First-principles data

When the reaction Ru(tmm)(CO)3 → Ru(tmm)(CO)2* + CO (Ru(tmm)(CO)3 = tricarbonyl(trimethylenemethane)ruthenium) at a full inhibitor layer of 3-hexyne (bound by hexyne + H* → C6H11*; 2.7 per nm²), less one molecule per cell, on a-TiO2 slab with 4.1 surface OH per nm² (1.46 nm² cell) is calculated with optB88-vdW//r2SCAN+rVV10 (remark: not checked against measurements; one patch of a glass that a learned potential made), the reaction energy with the products still adsorbed, referenced to the separated reactants is 0.44 eV.

We ran r2SCAN on r2SCAN+rVV10 geometries on the reaction Si-Si + HF → Si-F + H-Si of one molecule with one Si-Si bond in x = 1.5 composition of a-SiOₓ modeled by Si44O66 (at one 2.33 Å bond picked as typical, with the attacked Si bonded to 1 O and 3 Si, and the leaving Si to 3 O and 1 Si at angles of 105°, 110° and 115° to the bond) (remark: the same calculation in r2SCAN+rVV10 missed its lab check on reaction energies; the glass is a bond-switching model) and found that its product-state energy with the free molecule plus empty glass as the zero of energy (negative = more stable) is -0.67 eV.